Computed values

hydroxylated α-cristobalite SiO<sub>2</sub>(101) (single silanols, 4.9 OH/nm²), C atom (in a molecule with no bond to the surface; bonded to 2 H and 2 C; C-C 1.52 to 1.53 Å) of intact adsorbed BuPO3H2, coverage 0.61 per nm² | r2SCAN ΔSCF on r2SCAN+rVV10 geometries (remark: its lab check passed, but had no case like this) | C 1s core ionization energy (relative to the vacuum level of the surface with no adsorbate, calibrated using one experimental peak): 290.34 eV
a-In–Ga–Zn–O with cation ratio In:Ga:Zn = 5:1:6, metal atom (of those within 4 Å) whose 1s level changes most at interstitial H (charge +1) | DFT-r2SCAN (remark: such values missed their lab check; a learned potential made the glass; some sites include a lasting rearrangement of the glass) | magnitude of the ⁶⁷Zn quadrupole coupling constant C_Q, averaged over 8 sites where the metal is Zn: 22.0 MHz | ⁶⁷Zn NMR quadrupolar coupling magnitude abs(C_Q), lowest of 8 Zn sites: 13.0 MHz | maximum magnitude of the ⁶⁷Zn quadrupolar coupling constant C_Q over 8 sites where that atom is Zn: 31.0 MHz | site-to-site variation in the absolute ⁶⁷Zn quadrupole coupling constant C_Q (1σ, 8 zinc sites): 6.4 MHz